First-principles data

According to PBEsol, BaCuTe2 (space group I-4m2, tetragonal) has a lowest optical phonon at the zone centre (negative if imaginary) of 37.63 cm⁻¹.

According to HSE06, LaAuSi2 (space group R-3m) (remark: doubtful: it includes the strain energy of another functional's geometry) has a formation energy of -0.54 eV/atom.

At the r²SCAN level, Pd5In7 (space group I4mm) shows a lowest optical phonon at the zone centre (negative if imaginary) of 55.61 cm⁻¹.

At the PBEsol level, C3Si2Ti (space group I-4m2, tetragonal) shows a formation energy of -0.11 eV/atom.